{"compound": "Zr3PdZn2", "space_group": "P4/mmm", "system": "(101) surface, 12.5 Å film", "method": "PBEsol", "N(E) within ~0.2 eV of EF [states/eV per atom]": 0.870}
{"compound": "Y2BiSbO8", "space_group": "Cmmm, #65", "method": "HSE06", "a-axis length [Å]": 6.890, "lattice constant b [Å]": 7.214, "lattice parameter c [Å]": 6.617, "ρ_calc [g/cm3]": 6.428, "average distance from each atom to its closest neighbor [Å]": 2.040, "minimum atomic pair distance r_min [Å]": 1.941}
{"compound": "ordered Zr0.5Ti0.5Mn2", "system": "thin film exposing the (10-10) face, about 12 Å thick", "method": "r2SCAN", "N(E) within ~0.2 eV of EF [states/eV per atom]": 1.087}
{"compound": "Ti4CrCN4", "space_group": "R-3m", "system": "neutral Ti-on-Cr antisite, 40-atom cell, from the pure elements", "method": "PBEsol", "E_f [eV]": -2.55}
{"compound": "YRu2GeC", "space_group": "Cmcm, #63", "method": "PBEsol", "N(E) within ~0.4 eV of EF [states/eV per atom]": 0.604}
{"compound": "KNCO", "space_group": "R3m, #160", "system": "(11-20) surface plane, 12.5 Å film", "method": "HSE06", "calculated band gap [eV]": 5.50}
{"compound": "MgPb3S4", "space_group": "C2/m", "system": "neutral Mg interstitial, 48-atom cell", "method": "r2SCAN", "calculated max. energy gap near EF [eV]": 0.205, "calculated electronic gap between occupied and empty levels [eV]": 0.000}
{"compound": "Fr5AuBr4", "space_group": "I4/mmm", "system": "(100) surface, 7.8 Å film", "method": "HSE06", "average distance from each atom to its closest neighbor [Å]": 3.681, "slab thickness between the outermost nuclei [Å]": 5.222, "minimum atomic pair distance r_min [Å]": 3.665}
{"compound": "MgCdZn6S8", "space_group": "P-42m, #111", "method": "r2SCAN", "calculated max. energy gap near EF [eV]": 2.596, "calculated electronic gap between occupied and empty levels [eV]": 2.596}
{"compound": "ordered GeS0.25Se0.75", "space_group": "Cmc21, #36", "system": "freestanding sheet, 1 layer", "method": "HSE06", "E_vac − E_CBM [eV]": 3.19}
{"compound": "Y2Ir4RhB4", "space_group": "Fmmm, #69", "method": "HSE06", "remark": "doubtful: the average over energy may be far from the value at the Fermi level itself, and can even change the other way", "N(E) within ~0.4 eV of EF [states/eV per atom]": 0.212}
{"compound": "Co3Ag3Cu", "space_group": "R3m, #160", "system": "Au dopant on an Ag site (site 2 of 3), 16.7% Au", "method": "SOGGA11", "N(E) within ~0.4 eV of EF [states/eV per atom]": 0.851, "spin polarisation in the vicinity of the Fermi level [%]": -60.84, "total spin moment per cell [Bohr magnetons]": 9.791, "largest atomic spin magnetic moment [Bohr magnetons]": 1.689}